Calculated properties

Within r²SCAN+rVV10, rhombohedral ordered CaTe0.5Se0.5 in No. 166 is found to have a compression modulus of 47 GPa.